DFT results

PBE+D3(BJ) run on tetragonal SnMgO2 in P4mm, #99 (remark: doubtful) finished: hole eff. mass (directional harmonic avg.) = 1.662 mₑ
DFT-LDA run on orthorhombic Zn5S4Se in Imm2, #44 finished: hole eff. mass (directional harmonic avg.) = 0.335 mₑ
DFT-LDA run on monoclinic InGa3O6 in Cm, #8, -3% (010) biaxial strain (remark: doubtful) finished: hole eff. mass (directional harmonic avg.) = 0.812 mₑ
DFT (PBEsol) run on tetragonal SrNb2O6 in P4/mmm, #123 (remark: doubtful) finished: hole eff. mass (directional harmonic avg.) = 1.405 mₑ